the gas-phase reaction SiPhF3 → SiF3 + Ph by ωB97M-V//PBE0-D3(BJ) (remark: not checked against measurements) => bond-breaking enthalpy at 298 K 466.2 kJ/mol, reaction Gibbs free energy at 298 K and 1 bar 414 kJ/mol, reaction Gibbs free energy at 500 K and 1 bar 378 kJ/mol, reaction Gibbs free energy at 700 K and 1 bar 342 kJ/mol
gas-phase reaction Si(nPr)F3 → SiF3 + nPr by r2SCAN-D4//PBE0-D3(BJ) => bond-breaking enthalpy at 298 K 378.1 kJ/mol
gas-phase reaction Os(CO)4 → Os(CO)3 + CO by ωB97M(2)//PBE0-D3(BJ) (remark: this method missed its lab check) => bond-breaking enthalpy at 298 K 200.9 kJ/mol
gas-phase reaction In(NHMe)3 → In(NHMe)2 + NHMe by r2SCAN-D4//PBE0-D3(BJ) (remark: not checked against measurements) => bond-breaking enthalpy at 298 K 221.8 kJ/mol
gas-phase reaction Ga(Me-amd)3 → Ga(Me-amd)2 + Me-amd, Me-amd: N,N'-dimethylacetamidinato by PBE0-D3(BJ) (remark: not checked against measurements) => bond-breaking enthalpy at 298 K 342.7 kJ/mol, ΔS(298 K, 1 bar) for the reaction 198 J/(mol K)
gas-phase reaction Cu(EtCp) → Cu + EtCp by r2SCAN-D4//PBE0-D3(BJ) (remark: not checked against measurements) => bond-breaking enthalpy at 298 K 205.3 kJ/mol
gas-phase reaction ZnMe(iBu) → ZnMe + iBu by r2SCAN-D4//PBE0-D3(BJ) (remark: the same calculation in ωB97M-V missed its lab check) => bond-breaking enthalpy at 298 K 269.1 kJ/mol
gas-phase reaction PCl2Br → PCl2 + Br by r2SCAN-D4//PBE0-D3(BJ) => bond-breaking enthalpy at 298 K 254.1 kJ/mol